DFT results

B3LYP-D4/C-PCM predicts that the second transition state in the aqueous cleavage of the Si-Br bond of SiH2(SiH3)-Br (a cluster model of silicon after a halogen's etch) by water (3 further explicit waters, in pure water, associative path; at this point: Si-Br breaks and H transfer) has a Si-Br distance (bond to the leaving group) of 2.887 Å and a magnitude of the imaginary frequency of 429 cm-1.
DFT-PBEsol gives substitutional Ru on the Sc site (Ru<sub>Sc</sub>) in L12 scandium trialuminide (remark: not checked against measurements) a lowest principal value of the elastic dipole (positive if it expands the crystal) of -4.8 eV, a middle principal value of the elastic dipole (positive if it expands the crystal) of -4.8 eV and a highest principal value of the elastic dipole (positive if it expands the crystal) of -1.3 eV.